DFT results

Formula & Space group & System & Theory & Remark & Result \\
\hline
Rb₃Cu₈Se₆ & No. 12 & relaxed using the r2SCAN functional, b the shortest axis and a the longest & GGA-PBEsol & - & ρλ product (constant mean free path, from the direction-averaged conductivity) 53.8 ×10⁻¹⁶ Ω m² \\
free pair of neutral nitrogen and germanium atoms & - & lowest electronic state found, head-on collision, vs. center-of-mass energy & scalar-relativistic LDA & not checked against measurements & closest-approach distance at 1000 eV 0.383 Å; closest-approach distance at 3000 eV 0.2389 Å \\
polar Pca2₁ phase of ZrO₂ with 6.25 cat.% Gd and compensating vacancies on 1.56% of O sites & - & in-plane lattice fixed to the polar phase's (001) plane at 0% biaxial strain, most stable orientation of this phase, one Zr₃₀Gd₂O₆₃ special quasirandom structure & HSE06 on r2SCAN+rVV10 geometries & not checked against measurements; 4f levels left out & highest occupied state relative to that of the polar Pca2_1 film (anion alignment) 0.00 eV; E_CBM − E_CBM(polar Pca21 film), aligned at the anions 0.00 eV \\
aqueous conversion of [In(C5H7O2)(H2O)4]²⁺ (octahedral, singlet, ligand bound by 2 carbonyl O) to [In(C5H7O2)(H2O)5]²⁺ (capped trigonal prismatic, singlet, ligand bound by 2 carbonyl O) & - & balanced by liquid water; ligand, in any protonation state: acetylacetonate & LC-ωPBE-D3(BJ)/SMD//B3LYP-D4 with no outer waters & not checked against measurements; a structure keeps a stray imaginary mode & change in standard Gibbs free energy at 25 °C 22.7 kJ/mol \\
pristine monoclinic ZrO₂(-111) & - & surface Zr atom (bonded to 6 O, and to F of the adsorbate; 1.6 Å below the adsorbate-free surface's top heavy atom; one of 2 alike) beside reacted ClF3 (split into ClF (on O and Zr) and 2 × F (on Zr)), θ = 0.75 nm⁻² & HSE06 ΔSCF on r2SCAN+rVV10 geometries & its lab check passed, but had no case like this; its calibration, in a metal, may not carry over; other products may be lower; less sure for a transition metal in a compound & zirconium 3d5/2 ionisation energy referred to the adsorbate-free surface's vacuum level after calibration against a single measured line 186.84 eV \\
yttrium-doped tetragonal HfO₂ (P42/nmc) with a dopant cation fraction of 12.5%, compensating oxygen vacancies at a site fraction of 3.12% and the dopants filling neighboring cation planes one by one along the polar phase's c direction & - & variable-cell relaxation to zero stress, Hf₂₈Y₄O₆₂ supercell & r2SCAN+rVV10 & the tetragonal cell is distorted, and is tetragonal only on average & average Z*_Born(Y) 3.96 e; average Z*_Born(Hf) 5.18 e; average Z*_Born(O) -2.60 e \\
HfO₂, tetragonal, S.G. P42/nmc, cation sites 12.5% Al and 12.5% Ta & - & zero external stress, random alloy modelled by one Hf₂₄Al₄Ta₄O₆₄ SQS & HSE06 on r2SCAN+rVV10 geometries & not checked against measurements; the tetragonal cell is distorted, and is tetragonal only on average & HOMO energy relative to the polar Pca2_1 phase, anion-aligned -0.22 eV; CBO with respect to the polar Pca21 phase, aligned at the anions -0.27 eV \\
Pt (111), bare & - & reaction Hf(NMe2)4 → Hf(NMe2)3* + NMe2* (Hf(NMe2)4 = tetrakis(dimethylamido)hafnium) at a full inhibitor layer of aniline (bound by aniline → aniline*; 1.8 per nm²), surface cell area 1.67 nm² & optB88-vdW//r2SCAN+rVV10 & not checked against measurements; an unconfirmed saddle; the inhibitors move aside, over an unknown barrier & apparent barrier (transition state vs. separated reactants) 0.38 eV; barrier height measured from the adsorbed state 1.68 eV; ETS(inhibited) − ETS(uninhibited), each at its best site 3.04 eV \\
step in which adsorbed TiI₄ and adsorbed SiH₃ react to give adsorbed TiI₃ and adsorbed SiH₃I on Si-terminated C54-TiSi₂(111) & - & - & optB88-vdW//rev-vdW-DF2 & the same calculation in rev-vdW-DF2 missed its lab check & reaction barrier referenced to the separately adsorbed reactants 0.44 eV \\
gas-phase ion-pair formation e⁻ + BMe2(NH2) → BMe(NH2)⁺ + CH3⁻ + e⁻ & - & - & r2SCAN-D4//ωB97X-D3(BJ) & not checked against measurements & 0 K thermochemical limit for the reaction 10.41 eV \\
Zr-alloyed CaTiO₃ perovskite with 4 Zr on the Ti sublattice per 8 formula units & - & single stress-free SQS, space group P1, pseudocubic axes a ≤ b ≤ c, single-domain response at 0 K and constant strain & LDA & the same calculation in r2SCAN+rVV10 missed its lab check; the cell is polar, so this may be a frozen ferroelectric's response; r2SCAN+rVV10 overestimates undoped CaTiO3's permittivity & effective dielectric constant along the a axis over a ±1 MV/cm field range 68.4; a-axis polarisation induced by a field of 1 MV/cm in the less polarisable sense 5.85 μC/cm2; Wst (1 MV/cm, E ∥ a, stiffer sense) 2.81 J/cm³; electric-field-induced polarisation at 1 MV/cm along the softer of the ±a directions 6.09 μC/cm2; energy storage density at 1 MV/cm along the a axis, in the softer sense 3.00 J/cm³ \\
gaseous TeCl(NCO) & - & name: chloro(isocyanato)tellurium & ωB97M-V//ωB97X-D3(BJ) & - & cation relaxation energy (E_relaxed − E_neutral geometry) -0.15 eV; energy of the relaxed anion relative to the anion at the neutral geometry -1.59 eV \\
(0001) surface of wurtzite CoO bearing 5.7 bridging OH groups per square nanometre, representing cobalt native oxide & - & reaction RuCp2 → Ru(C5H5)* + C5H5* (RuCp2 = bis(cyclopentadienyl)ruthenium), surface cell area 1.40 nm² & rev-vdW-DF2//r2SCAN+rVV10 & not checked against measurements; this method nearly closes the oxide's gap & ΔEr for forming the adsorbed products from the non-interacting reactants 0.66 eV \\
α-cristobalite SiO₂(101) with 4.9 single Si-OH groups per nm² & - & reaction O-Ru(EtCp)* + N2H4 → O-Ru(NHNH2)* + EtCpH (co-reactant's ligand exchange; following O-H* + Ru(EtCp)(dmpd) → O-Ru(EtCp)* + Hdmpd; the grafted Ru is bonded to one O and one OH of the surface; dmpd = 2,4-dimethylpentadienyl), 1.63 nm² supercell & RPBE//r2SCAN+rVV10 & not checked against measurements; the reference surface relaxed to a lower form & ΔE_ads before reaction (negative if bound) -0.96 eV; net reaction energy including product desorption, from separated reactants to separated products 1.82 eV; E(separated products, best site found) − E(separated reactants) 1.64 eV; energy of reaction from isolated reactants to adsorbed products, before any product desorbs 0.06 eV; desorption energy E_des (gaseous product) 1.76 eV \\
bare Ru(0001) & - & reaction Hf(NMe2)4 → Hf(NMe2)3* + NMe2* (Hf(NMe2)4 = tetrakis(dimethylamido)hafnium) at a full inhibitor layer of chlorotrimethylsilane (bound by SiMe3Cl → SiC3H8Cl* + ½ H2; 1.9 per nm²), 1.57 nm² cell & r2SCAN+rVV10 & an unconfirmed saddle; other bonds change too; the inhibitors move aside, over an unknown barrier & net Bader charge of the reacting Ru atom at the TS 0.03 e; net Bader charge of the reacting Hf atom at the TS 2.31 e; net Bader charge of the reacting N atom at the TS -1.17 e \\
fluorine-passivated α-Al₂O₃(0001) with 15.3 fluorine atoms per nm² & - & reaction Al* + 3 F* + 3 Ga(NMe2)3(g) → Al vacancy + Al(NMe2)3(g) + 3 GaF(NMe2)2(g) at a top Al atom (originally bonded to 3 O and 3 F), 1.37 nm² supercell & rev-vdW-DF2//r2SCAN+rVV10 & r2SCAN+rVV10 missed its lab check on which materials etch; the last uptake includes an O atom's return to its site & overall ΔE per removed atom 4.95 eV \\
tetragonal BaTiO₃ & - & point defect Mgᵢ, atoms exchanged with reservoirs of the pure elements & rev-vdW-DF2 with HSE06 band edges & the perfect host is probably unstable at 0 K; a lower state may be missing; not checked against measurements & formation energy (EF = Eg/2) -0.47 eV; stable charge state q at midgap EF 2 e \\
perovskite-phase SrTiO₃ with Y occupying 1 of the Sr sites and Al occupying 1 of the Ti sites in 8 formula units & - & space group P1, single quasi-random configuration, relaxed stress-free cell, referred to pseudocubic axes a ≤ b ≤ c & LDA & not checked against measurements; omits the quantum motion that keeps real SrTiO3 non-polar; includes local shifts around the defects & mean polar off-centring of titanium along the a axis 0.011 Å; average b-axis polar displacement of titanium atoms 0.025 Å; mean Ti polar displacement along the c axis 0.037 Å \\
gaseous AlMe(OH2) & - & name: aqua(methyl)aluminium & ωB97X-D3(BJ) & - & Hirshfeld charge on Al 0.08 e; Hirshfeld partial charge on the methyl (Me) ligand -0.28 e; Hirshfeld charge on the aqua ligand 0.21 e \\
CCHCHC on a tetragonal MoSi₂(110) surface terminated by both Mo and Si atoms & - & - & RPBE//rev-vdW-DF2 & the same calculation in rev-vdW-DF2 missed its lab check & reaction energy of formation from gaseous CH₄ and gaseous H₂ 5.61 eV \\
monoclinic HfO2 & P21/c & Nb on Hf's site next to a vacancy of O, on the O site with 3 Hf neighbours at a mean 2.08 Å, net spin 1 μB at charge +2 and 0 μB at charge +1 & HISS & a lower electronic state was found; such values missed their lab check & emission bandwidth at 0 K for electron capture by a center of charge +2 0.48 eV \\
gas-phase dipolar dissociation e⁻ + As(NH₂) → As⁺ + NH₂⁻ + e⁻ & - & - & CCSD(T)//ωB97X-D3(BJ) & not checked against measurements; a ground state's spin is unsure; an atom's spin-orbit lowering may be too small & 0 K thermochemical limit for the reaction 11.57 eV \\
gaseous Hf(vinyl)Cl3⁻ & - & doublet, anion of: trichloro(vinyl)hafnium & ωB97X-D3(BJ) & - & Hirshfeld charge on Hf 0.40 e; Hirshfeld charge on the vinyl group -0.40 e; net charge on each Cl atom from Hirshfeld population analysis -0.33 e; Hirshfeld spin density on Hf 0.79; sum of Hirshfeld atomic spin populations over the vinyl ligand 0.10; unpaired spin population on each chlorine from Hirshfeld analysis 0.04 \\
homogeneous gas-phase silylation step NbI₅ + Si₂H₆ → Nb(SiH₃)I₄ + SiH₃I & - & - & PBE0-D3(BJ)//ωB97X-D3(BJ) & not checked against measurements & ΔH of reaction at 298 K 5.7 kJ/mol \\
dissociative ionization of gaseous WOS₂ into WS₂ + O⁺ + 2 e⁻ by electron impact & - & - & r2SCAN-D4//ωB97X-D3(BJ) & not checked against measurements; a ground state's spin is unsure & 0 K thermochemical limit for the reaction 20.33 eV \\
solute O atom at the [1-10] symmetric tilt CSL boundary Σ27(115) in fcc Cu & - & one solute per 1.00 nm² of boundary area & r²SCAN & not checked against measurements & solute energy at the most stable free-surface site on either side of the fracture, relative to interstitial solution in bulk Cu (negative = segregates) -2.30 eV \\
homogeneous gas-phase silylation step AlCl₃ + Si₂H₆ → Al(SiH₃)Cl₂ + SiH₃Cl & - & - & transition-state theory with Eckart tunneling on r2SCAN-D4//ωB97X-D3(BJ) & not checked against measurements; part of the path wasn't followed, so the barrier may be higher & log₁₀ of the rate coefficient in cm³ molecule⁻¹ s⁻¹ at 100 °C in the high-pressure limit -30.3; log₁₀ of the rate coefficient in cm³ molecule⁻¹ s⁻¹ at 200 °C in the high-pressure limit -26.9; log₁₀ of the rate coefficient in cm³ molecule⁻¹ s⁻¹ at 300 °C in the high-pressure limit -24.6; log₁₀ of the rate coefficient in cm³ molecule⁻¹ s⁻¹ at 400 °C in the high-pressure limit -23.0 \\
GaN & - & nearest-neighbor Mn_Ga–Vac_Ga pair, total magnetic moment 1 μB for q = +2 and 2 μB for q = +1 & r²SCAN & the spin is unsure; may be a broken-symmetry spin state & ΔQ (+2/+1) 1.73 amu^½ Å; largest atomic displacement between the +2 and +1 charge states 0.18 Å \\
amorphous indium gallium zinc oxide with an atomic ratio of In:Ga:Zn = 2:1:2 & - & O atom (bonded to 1 In and 3 Zn; 3.20 Å from the defect) at interstitial H (charge +1; as a hydroxyl; nearest metals Ga at 2.4 Å, In at 2.4 Å, In at 2.7 Å, Zn at 2.8 Å and Zn at 3.0 Å) & r²SCAN & not checked against measurements; a learned potential made the glass; without the cell's charged background, about 0.2 eV higher per unit of positive charge; with the core hole its sign may differ & O 1s binding energy shift without final-state effects, relative to the O average in the defect-free film 0.33 eV; O 1s BE shift (initial state only, same atom, defective minus pristine) 0.41 eV \\
conversion of singlet distorted octahedral [SnCl(OH)₃(H₂O)₂] to singlet trigonal bipyramidal [SnCl(OH)₃(H₂O)] in aqueous solution & - & reaction balanced with liquid water & r2SCAN-D4/SMD//B3LYP-D4 with no outer waters & not checked against measurements & change in standard Gibbs free energy at 25 °C 7.8 kJ/mol \\
C & No. 227 & ordered substitutional alloy with Sn occupying 1/16 of the C sites, C₁₅Sn (F-43m), uncharged cell, stretched in the [111] direction with all other strains free to relax & r²SCAN & - & volume strain εV in tension at ε = 1% 0.6 %; volume strain εV in tension at ε = 2.5% 1.4 %; volume strain εV in tension at ε = 3.8% 2.0 %; volume strain εV in tension at ε = 4.4% 2.2 %; volume strain εV in tension at ε = 5% 2.5 %; volume strain εV in tension at ε = 5.6% 2.8 % \\
process e⁻ + Ru(CO)₃(N₂) → Ru(CO)₂(N₂)⁻ + CO (DEA, gas phase) & - & - & B2GP-PLYP-D3(BJ)//ωB97X-D3(BJ) & not checked against measurements & 0 K thermochemical limit for the reaction 0.10 eV \\